When a surface Ru atom (bonded to 9 Ru, and to C of the adsorbate; 0.1 Å above the adsorbate-free surface's top heavy atom) beside intact adsorbed 2,2,6,6-tetramethyl-3,5-heptanedione (enol) on bare (0001)-oriented ruthenium surface (coverage 0.63 per nm²) is calculated with r2SCAN on r2SCAN+rVV10 geometries, the Bader charge of Ru (ground state) is 0.06 e and the Bader charge of Ru (with the core hole, counting its charge) is -0.23 e. When amorphous Sc₂O₃ with one added Ru atom (charge +4, mean over cells' lowest sites) is calculated with r²SCAN (remark: a learned potential made the glass), the Bader charge of Ru is 1.78 e and the net spin moment is 2 μB. We ran r²SCAN on an extra Ru atom in organosilicate glass (SiCOH) with CH2 as a quarter of its bridges (charge 0, mean over cells) (remark: the glass is a bond-switching model) and found that its Bader charge of Ru (at the transition state of migration) is 0.29 e and its strain energy of the glass (at the transition state of migration) is 2.73 eV.